Calculated properties

CaHfO3 (R-3) | HSE06+BSE | binding energy of the lowest zero-momentum exciton: 0.848 eV | lowest bright exciton energy: 5.903 eV | refractive index at 589 nm including excitonic effects: 2.017